| Crystal | Symmetry | System | Functional | Remark | ²⁹Si a_iso [MHz] | b(²⁹Si) (A∥ = a + 2b) [MHz] |
|---|---|---|---|---|---|---|
| 4H-silicon carbide | - | fluorine-oxygen pair (F(i)–O(i)), 4H polytype, charge 0, spin 1/2, about Cs symmetry, nucleus: Si with 1 O at 1.76 Å and 4 C at 1.83 to 2.22 Å, 2.22 Å from the atom with the most spin | HSE06 | this charge is never the stable one; the isotropic part lacks core polarization | 23.5 | -1.83 |
| alpha-quartz silica | P3_221 | germanium-nitrogen pair (Ge(Si)–N(O)), charge 0, spin 1/2, about C1 symmetry, nucleus: Si with 3 O at 1.60 to 1.61 Å and 1 N at 1.71 Å, 1.71 Å from the atom with the most spin | DD-PBE0 on HSE06 geometries | the isotropic part lacks core polarization | 41.4 | 0.62 |
| diamond cubic silicon | Fd-3m | arsenic-zinc pair (As(Si)–Zn(Si)), charge 0, spin 1/2, about Cs symmetry, nucleus: Si with 1 Zn at 2.34 Å and 3 Si at 2.34 Å, 3.96 Å from the atom with the most spin | PBEsol on HSE06 geometries | rough, as it's sensitive to the k-mesh; the isotropic part lacks core polarization | 5.54 | -1.28 |
| β-Si3N4 | P63/m | B on Si's site next to O on N's site, charge -1, spin 1/2, on the N site with 3 Si at a mean 1.74 Å, about C1 symmetry, nucleus: Si with 4 N at 1.71 to 1.80 Å and 1 B at 2.27 Å, 2.27 Å from the atom with the most spin | PBEsol on HSE06 geometries | this charge is never the stable one; the isotropic part lacks core polarization | -9.31 | -11.7 |
| disilicon dinitride oxide (Si2N2O) | Cmc2_1 | oxygen antisite on the nitrogen site, charge -2, spin 1/2, about C1 symmetry, nucleus: Si with 2 O at 1.66 to 1.78 Å and 2 N at 1.80 to 1.82 Å, with the most spin | DD-PBE0 on HSE06 geometries | this charge is never the stable one; the isotropic part lacks core polarization | -542 | -29.3 |